At the r2SCAN ΔSCF on r2SCAN+rVV10 geometries level, a surface Ti atom (bonded to 5 N, and to Ru of the adsorbate; 0.1 Å above the adsorbate-free surface's top heavy atom) beside the adsorbed product of the step Ru(dmbd)(CO)3 → Ru(dmbd)(CO)2* + CO* (dmbd = 2,3-dimethylbutadiene) on bare (100) face of TiN (adsorbate coverage of 0.86 per nm²) (remark: its lab check passed, but had no case like this; the product may have lower forms) shows a core-level Ti 2p3/2 binding-energy shift (relative to the substrate's own line) of 0.43 eV, an initial-state part of the Ti 2p3/2 shift (relative to the substrate's own line) of 0.43 eV and a final-state (screening) part of the Ti 2p3/2 shift (relative to the substrate's own line) of 0.00 eV.